TlNdSe2 in R-3m was studied in r2SCAN+rVV10, where its bulk modulus K equals 43 GPa.

SrCa14Mg in P4/mmm was studied in DFT (r2SCAN), where its bulk modulus K equals 18 GPa.

BaCaInN in Cmcm was studied in r2SCAN+rVV10, where its bulk modulus K equals 38 GPa.

Ni3Ga2Al2 in R-3m was studied in DFT (r2SCAN), where its bulk modulus K equals 148 GPa.

Within DFT (r2SCAN), La2ScAl3 in R-3m is found to have a bulk modulus K of 61 GPa.

Within r2SCAN+rVV10, BaAuP in P6_3/mmc is found to have a bulk modulus K of 68 GPa.

Within r2SCAN+U, Bi2MnTiO6 in R3 is found to have a bulk modulus K of 94 GPa.

Sc3PtAl3Sn2 in P-62m was studied in DFT (r2SCAN), where its bulk modulus K equals 96 GPa.

Within r2SCAN+U, Cs2V4O9 in P4_2/m is found to have a bulk modulus K of 43 GPa.

CrCoRuGa in F-43m was studied in DFT (r2SCAN), where its bulk modulus K equals 201 GPa.

Sr3Ir2Ge4 in C2/m was studied in DFT (r2SCAN), where its bulk modulus K equals 66 GPa.

Within DFT (r2SCAN), TaPd3Au2 in Cmmm is found to have a bulk modulus K of 192 GPa.

Within r2SCAN+rVV10, C24H20N2O6 in P-1 is found to have a bulk modulus K of 13 GPa.

Ba2Ir2In3Sn in Cm was studied in DFT (r2SCAN), where its bulk modulus K equals 55 GPa.

Within r2SCAN+U, BiCo2O6 in P-31m is found to have a bulk modulus K of 192 GPa.

Sc2Co3Pt in R-3m was studied in DFT (r2SCAN), where its bulk modulus K equals 151 GPa.

Within DFT (r2SCAN), SnMoO4 in I4_1md is found to have a bulk modulus K of 230 GPa.

ZnNiF6 in R-3 was studied in r2SCAN+U, where its bulk modulus K equals 48 GPa.

silver gallium telluride (AgGaTe2) in P2_1/c was studied in r2SCAN+rVV10, where its bulk modulus K equals 44 GPa. When AgGaTe2 (chalcopyrite, I-42d) is measured, the bulk modulus is 35.7 GPa.

Within r2SCAN+rVV10, Bi2Sn3Te2S4 in R-3m is found to have a bulk modulus K of 40 GPa.

Within DFT (r2SCAN), Tm2Ni12P7 in P-6 is found to have a bulk modulus K of 190 GPa.

Within DFT (r2SCAN), Ba3In3Ga2 in P63/mmc is found to have a bulk modulus K of 35 GPa.

Sc2NiPt9 in P4/mmm was studied in DFT (r2SCAN), where its bulk modulus K equals 224 GPa.

Within DFT (r2SCAN), Fe2Ir3 in R-3m is found to have a bulk modulus K of 275 GPa.

BaSr2Zn2 in P4/mbm was studied in DFT (r2SCAN), where its bulk modulus K equals 20 GPa.

Within DFT (r2SCAN), half-Heusler YNiBi is found to have a bulk modulus K of 88 GPa.

Within r2SCAN+rVV10, Y6GeTe3Se2 in C2/m is found to have a bulk modulus K of 72 GPa.

YMg3Zn in P2_1/m was studied in DFT (r2SCAN), where its bulk modulus K equals 48 GPa.

Within DFT (r2SCAN), LaMgPt2P2 in P-3m1 is found to have a bulk modulus K of 114 GPa.

Within DFT (r2SCAN), CaAsS3 in P2_1/c is found to have a bulk modulus K of 33 GPa.

double perovskite barium lutetium tantalate was studied in DFT (r2SCAN), where its bulk modulus K equals 157 GPa.

La4IrGa12 in Im-3m was studied in DFT (r2SCAN), where its bulk modulus K equals 78 GPa.